r2SCAN run on InGaZnO4 in a low-density amorphous state at 5.53 g/cm³, O atom (bonded to 1 In, 1 Ga and 2 Zn; 3.38 Å from the defect) at an O vacancy holding two H (charge 0; as two H on metals; the missing O was bonded to 2 In, 1 Ga and 1 Zn; nearest metals Ga at 1.7 Å, Zn at 2.1 Å, In at 2.5 Å, In at 2.8 Å and Ga at 2.9 Å) (remark: such values missed their lab check; a learned potential made the glass) finished: ¹⁷O NMR quadrupolar coupling parameter C_Q = 3.73 MHz, ηQ = 0.73
HSE06 on r²SCAN geometries run on amorphous phase of In-Ga-Zn-O with 2:1:1 cation stoichiometry, O atom (bonded to 2 In and 1 Ga; 3.68 Å from the defect) at interstitial H (charge -1; as H on metal; nearest metals In at 1.8 Å, Ga at 2.6 Å, Zn at 2.7 Å, Zn at 2.7 Å and In at 2.7 Å) (remark: such values missed their lab check; a learned potential made the glass; usually not the lowest form at this charge; includes a lasting rearrangement of the glass) finished: ¹⁷O NMR quadrupolar coupling parameter C_Q = 5.26 MHz
LAK on r²SCAN geometries run on amorphous phase of In-Ga-Zn-O with 2:2:1 cation stoichiometry, O atom (neighbours Ga at 1.82 Å (which has 4 O), In at 2.11 Å (5 O), In at 2.27 Å (6 O); 2.36 Å from the defect) at interstitial H (charge -1; as H on metal; nearest metals In at 2.0 Å, Ga at 2.1 Å, In at 2.2 Å, Ga at 2.6 Å and Ga at 3.0 Å) (remark: such values missed their lab check; a learned potential made the glass; usually not the lowest form at this charge) finished: ¹⁷O NMR quadrupolar coupling parameter C_Q = -4.79 MHz, ηQ = 0.85
r²SCAN with semicore states run on amorphous In-Ga-Zn oxide (In:Ga:Zn = 2:1:2), O atom (bonded to 2 In and 1 Zn at 1.89 to 2.12 Å), defect-free, quenched sample 1 (remark: such values missed their lab check; a learned potential made the glass) finished: ¹⁷O NMR quadrupolar coupling parameter C_Q = 5.67 MHz